When BaMo2O6 (C2/m, no. 12) is calculated with r²SCAN (remark: doubtful), the hole conductivity effective mass (directional harmonic mean) is 2.128 m0.

We ran r2SCAN+rVV10 on a beryllium-on-silicon substitution (Be_Si) (site 2 of 2) in β-iron disilicide (1 of 16 replaced) and found that its total magnetic moment per cell is 1.967 μ_B and its largest local magnetic moment (spin contribution) is 1.256 μ_B.